| Compound | Symmetry | Functional | Volume [Å³ per atom] |
|---|---|---|---|
| CaLaNiRh | Amm2 | LDA | 20.8 |
| GaS2Sb3Se2Te2 | Cm | PET-OMat-S+D3(BJ) (machine-learned potential) | 26.7 |